Calculated properties

crystal & system & theory & remark & result \\
\hline
Al self-diffusion along the coherent interface of Al(111) with Ti-terminated TiN(111) & matched at 1:1 surface cells, rotated by 0°, TiN strained by -5.6% and -5.6% & DFT-PBEsol & the same calculation in r2SCAN missed its lab check; an idealized interface; may depend on the cell's width; the saddle lies below the minimum in this method, so it's no true barrier & migration barrier of the Al self-interstitial (along [-101]) -0.15 eV; migration barrier of the Al self-interstitial (along [1-21]) -0.15 eV \\
Al self-diffusion along the Σ11 (332)[1-10] symmetric tilt grain boundary in fcc Al & - & DFT (r2SCAN) & this method missed its lab check; may depend on the cell's width & migration barrier of the Al self-interstitial (along [11-3]) 0.91 eV \\